DFT results

When the (0 0 1) SnGe₂ surface (Imma, orthorhombic) (6.0 Å film, hydrogen-capped) is calculated with HSE06, the computed bandgap energy is 1.37 eV. When Ti₁₀Ge₃Si₃ (P-62m, hexagonal) is calculated with HISS, the mean density of states in a window of roughly ±0.4 eV centred on EF is 0.387 states/eV per atom. When Ni₇Al (I4/mmm, tetragonal) is calculated with r2SCAN, the a-axis lattice constant is 3.502 Å, the c is 14.03 Å, the D_calc is 8.450 g/cc, the nearest-neighbor distance averaged over all atoms is 2.450 Å and the minimum interatomic distance is 2.441 Å. We ran rev-vdW-DF2 on a neutral H interstitial in MgPt6Pd (Fm-3m) (32-atom cell, from the pure elements) (remark: doubtful: it includes the strain energy of another functional's geometry) and found that its E_f is 0.65 eV. When a slab cut parallel to the (001) plane of CaRuO₃ (about 8 Å thick, with S for the outermost O) is calculated with PBEsol, the workfunction is 4.63 eV. We ran PBEsol+SOC on perovskite InCrO₃ (remark: not the ground state) and found that its magnetic moment per atom is 0.60 Bohr magnetons per atom. We ran LDA on a Pt_Co center in CoNi₃Ge₂Si₂ (Amm2, orthorhombic) (1 in 4) (remark: doubtful: it includes the strain energy of another functional's geometry) and found that its substitution energy is 0.02 eV. We ran r2SCAN on SrIrO4 (C2/c) and found that its a-axis lattice constant is 5.394 Å, its lattice parameter b is 13.21 Å, its c is 5.028 Å, its D_calc is 6.378 g/cc and its conventional unit cell angle β is 91.97 degrees.